- MoBaO₃ (Cm), (001) surface plane, terminated by Mo over BaO₃, from the bulk band edges: r²SCAN+U conduction band minimum below the vacuum level 4.1 eV